DFT results

[optB88-vdW] MgCuP(110) surface (F-43m), slab thickness = 6.1 Å (remark: doubtful: it includes the strain energy of another functional's geometry): surface energy = 1.01 J/m²